At the HISS level, a 2D form of monoclinic ZrSn2S5Se (space group Cm) (1-layer-thick film) shows an electron band mass of 0.96 m_e.
According to HSE06, Sb substituting for Se (next to 4 Mg) in Mg3Zn4S5Se2 (space group R3m) (1 in 6) (remark: doubtful: a hybrid seldom loses a moment, so this one has probably kept a false state from its start) has a calculated maximum gap around the Fermi energy of 1.385 eV, a calculated HOMO-LUMO gap of 0.000 eV, a net μ_spin per cell of 0.000 μB and a maximum local spin moment of 0.000 μB.
At the r2SCAN level, a (010)-oriented surface of monoclinic Hf2NiGeSi (space group C2/m) (5.8 Å thick layer) shows a density of electronic states g(E) within roughly 0.2 eV on either side of the Fermi level of 0.809 states/eV per atom.
At the HSE06 level, a (100)-oriented surface of tetragonal Ti2RhSi2 (space group P4/mbm) (9.1 Å thick layer) shows a work function of 4.16 eV.
At the PBEsol level, a (110)-oriented surface of tetragonal Ti2CoGa (space group P4/mmm) (3.9 Å thick layer) shows a density of electronic states g(E) within roughly 0.2 eV on either side of the Fermi level of 1.097 states/eV per atom.
At the LDA level, a neutral Y vacancy (V_Y) (8-fold site) in tetragonal CaMg5Y4 (space group P4/mmm) (40-site supercell, all Δμ = 0 relative to the elemental phases) (remark: doubtful: it includes the strain energy of another functional's geometry) shows a formation enthalpy of 1.79 eV.
At the rigid-ion Morse (force field) level, perovskite ZnGeO3 (space group Pnma) shows a B_0 of 214 GPa.
At the HSE06 level, a Zr substitutional on Nb (Zr_Nb) (8-fold site) in monoclinic Nb6Si5 (space group C2/c) (substitution level 1/24) shows a density of electronic states g(E) within roughly 0.4 eV on either side of the Fermi level of 0.400 states/eV per atom.
At the DD-r2SCANH level, Hg3ZrSe2Br6 (space group P21/c) shows a calculated maximum gap around the Fermi energy of 3.667 eV and a calculated HOMO-LUMO gap of 3.667 eV.
At the PBEsol level, tetragonal ordered Hf0.5Zr0.5SnS4 (space group I-4m2) (remark: without LO-TO splitting) shows a highest phonon wavenumber at q = 0 (without LO–TO splitting) of 427 cm^-1.
According to PBEsol, tetragonal GeSc2Te4 (space group I-4m2) (remark: doubtful: the gap is so narrow that the bands may be crossed or inverted) has a calculated VBM–CBM gap of 0.07 eV.
At the HSE06 level, a neutral Sc vacancy (V_Sc) (10-fold site) in tetragonal Sc4CSb2 (space group I4/mmm) (35-site supercell, all Δμ = 0 relative to the elemental phases) (remark: doubtful: it includes the strain energy of another functional's geometry) shows a formation enthalpy of 1.11 eV.
At the HISS level, trigonal IrAl2 (space group P31m) shows a density of electronic states g(E) within roughly 0.4 eV on either side of the Fermi level of 0.180 states/eV per atom.
According to HSE06, a (001)-oriented surface of orthorhombic Sc6FeZn5 (space group Immm) (6.9 Å thick layer) (remark: doubtful: it includes the strain energy of another functional's geometry) has a surface energy γ of 1.42 J/m².
According to LDA, neutral antisite Te on the In sublattice (Te_In) (site 1 of 2) in tetragonal NiIn2Te4 (space group I-4) (35 atoms per supercell) has a density of electronic states g(E) within roughly 0.4 eV on either side of the Fermi level of 0.705 states/eV per atom.
According to optB86b-vdW, a (010)-oriented surface of orthorhombic Cd2HgTe3 (space group Imm2) (6.9 Å thick layer) has a VBM depth below vacuum of 5.15 eV.
At the HSE06 level, an As substitutional on Cu (As_Cu) in stannite-type Cu2ZnGeTe4 (substitution level 1/8) (remark: doubtful) shows an energy of substitution of 2.99 eV.
According to HISS, Ba8Sr2Ca (space group P-1) has a density of electronic states g(E) within roughly 0.4 eV on either side of the Fermi level of 1.266 states/eV per atom.
According to r2SCAN, rhombohedral Ge2BiGaTe5 (space group R3m) has a density of electronic states g(E) within roughly 0.4 eV on either side of the Fermi level of 0.309 states/eV per atom.
At the HSE06 level, a (110)-oriented surface of tetragonal Pb3SnSe4 (space group P4/mmm) (12.1 Å thick layer) shows a mean nearest-neighbour (NN) spacing of 2.823 Å, a geometric slab thickness excluding atomic radii of 9.172 Å and a minimum atomic pair distance r_min of 2.719 Å.
According to r2SCAN, a neutral Ge vacancy (V_Ge) (site 2 of 3) in tetragonal Ba2MgAl3Ge4 (space group P-4m2) (30 atoms per supercell) has a mean radial shift ⟨Δr⟩ of the defect's first neighbours (negative if inward) of 0.159 Å and a maximum change in position of a host atom of 0.295 Å.
According to HSE06, the (001) surface of YAgSnTe3 (space group P21/m) (9.4 Å film) has a VBM depth below vacuum of 5.52 eV.
At the PBEsol level, a (010)-oriented surface of orthorhombic BaSr2FeO5 (space group Immm) (11.7 Å thick layer) (remark: doubtful) shows a work function of 3.54 eV.
According to PBEsol, monoclinic ordered Ga0.75Al0.25As0.875Sb0.125 (space group Cm) has a formation energy from the elements of -0.29 eV/atom.